Calculated properties

crystal & symmetry & theory & average volume per atom [Å^3/atom] \\
\hline
SrMnO2Br & No. 63 & r2SCAN+U & 19.6 \\